DFT results

PBEsol predicts that ordered ZnSiP1.5Sb0.5 [C2, No. 5] has a volume of 20.5 Å³ per atom.

r2SCAN predicts that AuCuBa2O4 [P4/mmm, No. 123] has a formation energy of -1.75 eV per atom.

HSE06 predicts that Lu3LiAl2 [P4/mmm] has a lowest optical phonon at the zone centre (negative if imaginary) of 62.88 cm⁻¹.

HSE06 gives AlIn2Sc3 [P4/mmm, No. 123] a lowest optical phonon at the zone centre (negative if imaginary) of 73.71 cm⁻¹.